First-principles data

rigid-ion Morse (force field) run on Mg2Zn3O5 in R3m finished: atomic volume = 11.8 Å^3/atom